Computed values

With r2SCAN with HSE06 band edges, we obtain for substitutional S (S_C) in C (carbon) (Fd3̄m) (with the pure elements as reservoirs) (remark: not checked against measurements) an E_form (EF at midgap) of 9.94 eV and a most stable charge state with the Fermi level at midgap of 1 e.
With HSE06, we obtain for Na replacing B (Na_B) in cubic boron arsenide (F4̄3m) (with the pure elements as reservoirs) (remark: not converged with the cell's size; not checked against measurements) an E_form (EF at midgap) of 5.05 eV, a most stable charge state with the Fermi level at midgap of 0.00 e and a formation energy (charge 0, Fermi level at VBM) of 5.05 eV.
Calculations on Gd on Cd's site in wurtzite CdSe (P63mc) (with the pure elements as reservoirs) with HSE06 (remark: the guest's 4f shell is frozen; not checked against measurements) yield an E_form (EF at midgap) of -2.92 eV, a most stable charge state with the Fermi level at midgap of 1 e and a formation energy (charge +1, Fermi level at VBM) of -3.71 eV.
Calculations on F on O's site in ZrO2 (P42/nmc) (with the pure elements as reservoirs) with r2SCAN with HSE06 band edges (remark: not checked against measurements) yield an E_form (EF at midgap) of -1.26 eV and a most stable charge state with the Fermi level at midgap of 1 e.
Calculations on Si replacing Al (Si_Al) in ordered In₀.₇₅Al₀.₂₅As (P4̄3m) (an ordered alloy, with the pure elements as reservoirs) with r2SCAN+rVV10 with HSE06 band edges (remark: not checked against measurements) yield an E_form (EF at midgap) of 1.12 eV and a most stable charge state with the Fermi level at midgap of 1 e.
With r2SCAN with HSE06 band edges, we obtain for Ti on Be's site in wurtzite BeO (P63mc) (with the pure elements as reservoirs) (remark: not checked against measurements) an E_form (EF at midgap) of 3.53 eV and a most stable charge state with the Fermi level at midgap of 1 e.
With rev-vdW-DF2 with HSE06 band edges, we obtain for In replacing Pb (In_Pb) in ordered PbZr₀.₅Ti₀.₅O₃ (R3m) (on the 3a site with 9 O neighbours at a mean 2.77 Å, with the pure elements as reservoirs) (remark: not checked against measurements) an E_form (EF at midgap) of 0.51 eV and a most stable charge state with the Fermi level at midgap of 1 e.
Calculations on Mg replacing Ga (Mg_Ga) in ZnInGaO₄ (indium gallium zinc oxide) (R3m) (with the pure elements as reservoirs) with r2SCAN with HSE06 band edges (remark: not checked against measurements) yield an E_form (EF at midgap) of -0.27 eV and a most stable charge state with the Fermi level at midgap of -1 e.
Calculations on B replacing Zr (B_Zr) in ordered Hf₀.₅Zr₀.₅O₂ (Cmmm) (with the pure elements as reservoirs) with r2SCAN with HSE06 band edges (remark: not checked against measurements) yield an E_form (EF at midgap) of 5.99 eV and a most stable charge state with the Fermi level at midgap of -1 e.
Calculations on Cl replacing As (Cl_As) in CuAu-ordered Ga₀.₅Al₀.₅As (P4̄m2) (an ordered alloy, with the pure elements as reservoirs) with rev-vdW-DF2 with HSE06 band edges (remark: not checked against measurements) yield an E_form (EF at midgap) of 0.67 eV and a most stable charge state with the Fermi level at midgap of 2 e.
Calculations on Ga replacing Ti (Ga_Ti) in macedonite (lead titanate) (with the pure elements as reservoirs) with r2SCAN with HSE06 band edges (remark: not checked against measurements) yield an E_form (EF at midgap) of 4.39 eV and a most stable charge state with the Fermi level at midgap of -1 e.
Calculations on C on Hf's site in monoclinic HfO2 (P21/c) (with the pure elements as reservoirs) with rev-vdW-DF2 with HSE06 band edges (remark: not checked against measurements) yield an E_form (EF at midgap) of 9.04 eV and a most stable charge state with the Fermi level at midgap of 0.00 e.
With rev-vdW-DF2 with HSE06 band edges, we obtain for W replacing Dy (W_Dy) in cubic dysprosium oxide (on the 8a site with 6 O neighbours at a mean 2.28 Å, with the pure elements as reservoirs) (remark: the guest's 4f shell is frozen; not checked against measurements) an E_form (EF at midgap) of 3.97 eV and a most stable charge state with the Fermi level at midgap of 3 e.
Calculations on interstitial P in monoclinic As2Se3 (P21/c) (with the pure elements as reservoirs) with r2SCAN+rVV10 with HSE06 band edges (remark: a lower state may be missing; not checked against measurements) yield an E_form (EF at midgap) of 1.49 eV and a most stable charge state with the Fermi level at midgap of -1 e.
Calculations on Cd replacing Sn (Cd_Sn) in rutile tin dioxide (P4₂/mnm) (with the pure elements as reservoirs) with HSE06 (remark: not checked against measurements) yield an E_form (EF at midgap) of 5.99 eV, a most stable charge state with the Fermi level at midgap of -2 e, a formation energy (charge 0, Fermi level at VBM) of 6.63 eV, a formation energy (charge -1, Fermi level at VBM) of 7.56 eV and a formation energy (charge -2, Fermi level at VBM) of 8.85 eV.
With rev-vdW-DF2 with HSE06 band edges, we obtain for interstitial B in 2H-WSe2 (P63/mmc) (with the pure elements as reservoirs) (remark: a lower state may be missing; not checked against measurements) an E_form (EF at midgap) of 2.94 eV and a most stable charge state with the Fermi level at midgap of 0.00 e.